Calculated properties

## AgIn3As2Se2 (space group P-4m2), Sn substituting for As, 1 in 8
hybrid DFT (HSE06) results
calculated gap between filled and empty levels: 0.000 eV

## Sc₄CoPd₂Zn (space group R3̄m), neutral V_Sc center (next to 1 Co, 4 Pd, 6 Sc and 3 Zn), 32 atoms/cell
hybrid DFT (HSE06) results
density of states within about 0.4 eV of the Fermi level: 0.444 states/eV per atom

## Na₂TiTeO₆ (space group R3)
RPA@r2SCAN results
formation energy: -2.1 eV per atom

## In₂BiO₅(110) (space group C2/c), film 10.0 angstroms in thickness
PBEsol+D3(BJ) results
remark: doubtful: the cells may differ in a second way, such as a distortion that only some of them made, so their differences needn't come from the stated change
ionization energy: 6.7 eV

## SrZnGa (space group P63/mmc), (11-20) surface, 9.1 Å film
hybrid DFT (HSE06) results
remark: doubtful: it includes the strain energy of another functional's geometry
surface energy: 0.9 J/m²

## Ga₈N₂AsP₃Sb₂ (space group C2)
DFT (r2SCAN) results
formation energy: -0.3 eV per atom

## LiCu₂TaSeS₃ (space group Cm)
hybrid DFT (HSE06) results
remark: doubtful
hole mass (harmonic mean over directions): 0.853 m_e

## ordered In₀.₈Ga₀.₂As₀.₈Sb₀.₂ (space group Cm)
MACE-MPA-0+D3(BJ) (machine-learned potential) results
volume: 29 Å³ per atom

## Fe5Co4Ni (space group P4/m), neutral Ni-on-Co antisite, 30-atom cell, from the pure elements
SOGGA results
remark: doubtful: it includes the strain energy of another functional's geometry
formation energy: 0.3 eV

## La5P4Sb (space group C2/m), neutral P vacancy (site 1 of 2), 30-atom cell, from the pure elements
DFT (r2SCAN) results
formation energy: 3.5 eV

## RbSrCl₂Br(101) (space group P4/mbm), film 9.4 angstroms in thickness
rev-vdW-DF2 results
remark: doubtful: it includes the strain energy of another functional's geometry
surface energy: 0.3 J/m²

## Al7P6As (space group R3m), neutral P vacancy (site 5 of 6), 56-atom cell
LAK results
remark: doubtful: the moment doesn't fit the electron count, so bands are partly filled on this k-mesh
net spin moment of the cell: 0.779 μB
largest spin moment on one atom: 0.064 μB

## Rb₂Cd₂OSe₂(010) (space group C2/m), film 10.6 angstroms in thickness
MACE-MPA-0 (machine-learned potential) results
surface energy: 0.4 J/m²

## Ta₃Ru₄Al (space group R3̄m)
DFT (r2SCAN) results
lattice constant a: 4.382 Å
lattice constant c: 21.77 Å
density: 13.40 g/cm³
mean distance to the nearest neighbour: 2.663 Å
shortest distance between two atoms: 2.652 Å

## Rb(001) (space group I4/mmm), film 16.0 angstroms in thickness
LDA+SOC results
calculated band gap: 0.0 eV
measured: bulk Rb (phase not stated): band gap 0 eV (a metal, no gap)

## Ti₂CuH₂ (space group I4/mmm)
DFT (PBEsol) results
bulk modulus: 149 GPa

## Mo₂Ru₃Si₃Ge₂ (space group P2/m), neutral V_Si center (next to 2 Ge, 4 Mo, 4 Ru and 4 Si), 30 atoms/cell
DFT (r2SCAN) results
density of states within about 0.4 eV of the Fermi level: 0.574 states/eV per atom

## Ag₅Cu(010) (space group Amm2), film 8.4 angstroms in thickness
DFT (r2SCAN) results
mean distance to the nearest neighbour: 2.674 Å
distance between the film's outermost nuclei: 7.268 Å
shortest distance between two atoms: 2.427 Å

## BiGaO₃(001) (space group Pnma), film 10.8 angstroms in thickness
r2SCAN+D3(BJ) results
remark: doubtful: the cells may differ in a second way, such as a distortion that only some of them made, so their differences needn't come from the stated change
surface energy: 0.8 J/m²

## NbCoSi (space group P6̄2m)
MACE-MPA-0 (machine-learned potential) results
volume: 13 Å³ per atom

## Mg5RhAg (space group P4/mmm), Pb substituting for Ag, 1 in 4
AM05 results
density of states within about 0.4 eV of the Fermi level: 0.403 states/eV per atom

## Ba₃La₄O₉ (space group R3), P_O center (site 3 of 3), 1 of 18 replaced
PBEsol+D3(BJ) results
calculated widest gap near the Fermi level: 1.770 eV
calculated gap between filled and empty levels: 0.044 eV

## Y₃ScAg₂(110) (space group P4/mmm), film 5.0 angstroms in thickness
PET-OMat-S (machine-learned potential) results
surface energy: 0.8 J/m²

## KAgF₅(100) (space group C2/m), film 12.7 angstroms in thickness
r2SCAN+D3(BJ) results
work function: 8.9 eV